DFT results

Calculations on the (100) surface of OsTeS [P213] with r²SCAN yield a γ_surf of 1.1 J/m2.

Calculations on the (211) surface of Ba4Sr5B6N12 [P-43m] with r²SCAN (remark: may be polar) yield a γ_surf of 1.0 J/m2.

Calculations on the (01-13) surface of AgI [P-3m1] with r2SCAN+rVV10 yield a γ_surf of 0.2 J/m2.

With r²SCAN, we obtain for the (10-12) surface of Sc3GeN2 [P63/mmc] a γ_surf of 1.8 J/m2.

With r²SCAN, we obtain for the (0001) surface of Ir3Ga [P63/mmc] a γ_surf of 2.0 J/m2.

With r²SCAN, we obtain for the (01-1) surface of Ta35WN18 [P1] a γ_surf of 2.8 J/m2.

With r²SCAN, we obtain for the (0001) surface of Ba23HgSb8(BO3)8 [P3m1] (remark: may be polar) a γ_surf of 0.7 J/m2.

Calculations on the (01-12) surface of Ti8C3N4 [R-3m] with GGA-PBEsol yield a γ_surf of 1.8 J/m2.

With r²SCAN, we obtain for the (023) surface of La4GeS2 [Cmcm] a γ_surf of 0.8 J/m2.

With r²SCAN, we obtain for the (01-18) surface of Ti2B2C [R-3m] a γ_surf of 3.1 J/m2.

With r²SCAN, we obtain for the (10-12) surface of Mg2PtIn [P63/mmc] a γ_surf of 1.0 J/m2.

Calculations on the (111) surface of Mn2HfAl [Fm-3m] with r²SCAN yield a γ_surf of 2.0 J/m2.